Crystal	Symmetry	System	Theory	Remark	Result
AlGa₂AsO₇	Cm	-	r2SCAN	-	low-frequency dielectric constant 9.0
L12 Pd₃Sn	-	(110) in-plane biaxial strain of +3%, no out-of-plane cell relaxation	r2SCAN	-	lowest zone-center optical phonon frequency (negative if imaginary) 77.83 cm⁻¹
LaMnCo₂	R3̄m	-	r2SCAN	-	E_f 0.07 eV per atom
AsSI	P2₁/m	-	PBEsol+D3(BJ)	-	hole conductivity effective mass (directional harmonic mean) 0.551 m0
ordered SnSe₀.₇₅S₁.₂₅	Cm	-	rVV10	-	average electron effective mass 0.37 m0
L12 Pt₃Ti	-	-	r2SCAN	doubtful	DOS near E_F (about ±0.2 eV) 0.385 states/eV per atom
defect chalcopyrite MnGa₂S₄	-	-1.5% equibiaxial strain in (001)	r2SCAN	without LO-TO splitting	highest optical phonon frequency at Γ 363 cm⁻¹
CoNi3In4	Im-3m	-	PBEsol	-	calculated bandgap 0.00 eV
Sr₂H₂BrI	P4mm	-	PET-MAD-S 1.6+D3(BJ) (machine-learned potential)	-	incompressibility 30 GPa
Al₄PAsSb₂	P4̄m2	-	HSE06	-	average electron effective mass 0.21 m0
ordered HgSe₀.₇₅Te₀.₂₅	R3m	+2.4% equibiaxial strain in (112̄0)	SG4	-	calculated bandgap 0.00 eV
Cd2Zn2SSe3	P3m1	-	HSE06	-	calculated bandgap 1.85 eV